Simulation summary

When Al1 Co1 (Pm-3m, no. 221) (in shear on (110) along [1-11], other stresses relaxed) is calculated with DFT (r2SCAN), the initial shear modulus is 125 GPa.